Simulation summary

Calculations on a Ga dangling bond (backed by three N) after O addition, near the Al<sub>2</sub>O<sub>3</sub>/Al<sub>0.25</sub>Ga<sub>0.75</sub>N(0001) interface (0.8 Å deep in Al<sub>0.25</sub>Ga<sub>0.75</sub>N, interface 1, Ga-face (0001) Al<sub>0.25</sub>Ga<sub>0.75</sub>N/Al<sub>2</sub>O<sub>3</sub>) with TASK (remark: one site in one model; a lower structure may be missing; the passivant also bonds to other atoms; the same calculation in HSE06 missed its lab check) yield an energy of the +1/0 transition level relative to the valence-band edge of Al<sub>0.25</sub>Ga<sub>0.75</sub>N of 0.09 eV and an energy of the 0/-1 transition level relative to the valence-band edge of Al<sub>0.25</sub>Ga<sub>0.75</sub>N of 0.49 eV.